Calculated properties

r2SCAN with spin–orbit coupling predicts that C₁₀H₆F₄I₂N₂S in No. 2 has a valence-band spin splitting Δv of 0.00 meV, a spin-splitting parameter α of the valence band of 0.00 eV Å, a SOC-induced conduction-band spin splitting of 0.00 meV and a SOC-induced spin-splitting parameter α (conduction band) of 0.00 eV Å.
r2SCAN with spin–orbit coupling predicts that the Cs-K-Ga compound Cs₂KGa₉ in No. 119 has a valence-band spin splitting Δv of 30 meV and a SOC-induced conduction-band spin splitting of 2 meV.